vdW-DF2 predicts that F6MoNi (space group R-3) has a magnetic moment per atom of 0.00 μB per atom.

r2SCAN gives CsHgRbTe (space group P4_222) a m_h* (harmonic average over directions) of 0.868 m_0 and an energy relative to the F-43m ordering of -5.057 meV/atom.

MACE-MPA-0 (machine-learned potential) gives CoFe4Ni3 (space group P4mm) an elastic constant C44 of 111.5 GPa, a VRH Poisson's ratio of 0.351, a longitudinal wave velocity of the polycrystalline aggregate of 5.531 km s⁻¹, a transverse acoustic velocity v_T in polycrystalline form of 2.651 km s⁻¹ and a Debye temperature (elastic) of 393.0 K.

GAM gives SrHfF6 (space group R-3) (remark: doubtful) a m_h* (harmonic average over directions) of 6.384 m_0.

WC predicts that BFe (space group P-6m2) has an electronic DOS in a window of about ±0.2 eV centered on the Fermi energy of 0.440 states/eV per atom and a mean carrier speed at the Fermi energy of 3.638 10⁵ m/s.

r2SCAN predicts that C5Hf2Nb2W (space group R3m) (R3m order with 10% unlike pairs) has a computed bandgap of 0.00 eV.

r2SCAN gives CrPt5 (space group Pm) (-1.2% uniaxial strain along [010]) a magnetic moment per atom of 0.00 μB per atom.

r2SCAN predicts that Ca2SnZnO4 (space group P2/m) (at 16 GPa) has a lattice parameter along the a axis of 5.778 Å, a unit cell dimension b of 3.284 Å, a cell length c of 5.462 Å, a ρ of 5.569 g/cm³, an avg. NN distance r_NN of 2.215 Å and a mean bond length between the Ca site and its 6 nearest neighbours of 2.320 Å.

PBEsol predicts that Fe4Ni3Pt (space group C2) (+3% uniaxial strain along [100]) has a V/N of 11.6 Å3/atom.

PBEsol gives SrO2 (space group Pnma) (+1.5% biaxial strain in the (010) plane, other dimensions held) (remark: doubtful) a m_h* (harmonic average over directions) of 1.565 m_0 and a strain energy per atom of 3.047 meV/atom.

PET-MAD-S 1.6 (machine-learned potential) gives AlInPSb (space group P222_1) a Debye temperature (elastic) of 277.7 K.

r2SCAN+rVV10 predicts that ClISn (space group Pnma) has a V/N of 31.6 Å3/atom.